Cu4HfSc (space group P4/mmm, #123) by DFT-HSE06 (remark: without LO-TO splitting) → highest zone-center phonon 247 cm⁻¹
Be2Si (space group Fm-3m) by DFT-r2SCAN → volume 12.3 Å³ per atom
Sn (space group Pbam, #55) by DFT-r2SCAN (remark: without LO-TO splitting) → highest zone-center phonon 199 cm⁻¹; vs observed: Sn (β-Sn, I41/amd): highest zone-centre phonon 132.5 cm⁻¹ (Γ5 mode, neutron scattering)
TiCo2In (space group Fm-3m), on the lattice of HfCo2In by DFT-r2SCAN (remark: doubtful) → density of states within about 0.2 eV of the Fermi level 0.881 states/eV per atom, mean Fermi velocity 2.495 10⁵ m/s, spin polarisation near the Fermi level -34.39 %, largest spin moment on one atom 1.262 μB